Calculated properties

LDA+SOC predicts that AlYSc2N4 (No. 156) (remark: without LO-TO splitting) has a highest Γ-point phonon frequency of 678 1/cm.
rVV10 predicts that Mo2STe3 (No. 164) (remark: without LO-TO splitting) has a highest Γ-point phonon frequency of 363 1/cm.
HSE gives Ti3MoCN3 (Pmm2) a calculated VBM–CBM gap of 0.00 eV.
PBEsol+DMFT gives Heusler GaMnCo2 (+2% (111) biaxial strain, out-of-plane dimension fixed) a maximum dynamically screened moment of a d shell in the paramagnetic state of 3.380 Bohr magnetons and a highest instantaneous on-site magnetic moment of the d electrons of 3.575 Bohr magnetons.
PET-OMat-S (machine-learned potential) gives WNb3C2N2 (No. 25) (remark: without LO-TO splitting) a highest Γ-point phonon frequency of 697 1/cm.
RPA@r2SCAN predicts that SnLa2MgO6 (No. 148) has an enthalpy of formation of -3.07 eV atom⁻¹.
r²SCAN predicts that HfRb2BrI5 (No. 107) (using the Cs2HfBrI5 cell parameters) has a mean clamped-ion dielectric constant of 3.518, a mean long-wavelength refractive index of 1.876 and a linear birefringence (e-ray index minus o-ray index) of -0.044.
GGA-PBEsol predicts that Ta2NbHfGe2 (No. 63) has a mean atomic volume of 17.4 Å³ per atom.